| formula | system | method | remark | ΔE_ads for the molecularly adsorbed state (negative = stable) [eV] |
|---|---|---|---|---|
| amorphous SiO2 with 4.1 OH/nm² | GaCl3 adsorbed on a full inhibitor layer of (dimethylamino)trimethylsilane (bound by SiMe3(NMe2) + H* → SiC3H9* + C2H7N; 2.8 per nm²), supercell area of 1.45 nm² | optB88-vdW//r²SCAN+rVV10 | not checked against measurements; one patch of a glass that a learned potential made; the slab has a lower form | -0.73 |
| bare Cu(111) | (tert-butylimido)tris(dimethylamido)tantalum adsorbed on a full inhibitor layer of butanethiol (bound by BuSH → C4H9S* + ½ H2; 6.1 per nm²), less one molecule per cell,, 1.48 nm² cell | r²SCAN+rVV10 | not checked against measurements | -0.66 |
| amorphous MoO3 with 4.1 OH per nm² (a model of molybdenum's native oxide), carrying the product of Ru(dmbd)(CO)3 → Ru(dmbd)(CO)2* + CO | H2 adsorbed, supercell area of 1.46 nm² | HSE06-D3(BJ)//r²SCAN+rVV10 | not checked against measurements; one patch of a glass that a learned potential made; the precursor's own reaction is doubtful | -0.24 |
| Mo (110), bare | MoO2Cl2 adsorbed on a full inhibitor layer of (dimethylamino)dimethyl(octyl)silane (bound by SiMe2(nOct)(NMe2) → SiC12H28N* + ½ H2; 2.6 per nm²), less one molecule per cell,, supercell area of 1.54 nm² | r²SCAN+rVV10 | not checked against measurements; it binds more strongly between the inhibitors; the adsorbed precursor is ionized, so this holds only at about one per cell | -1.17 |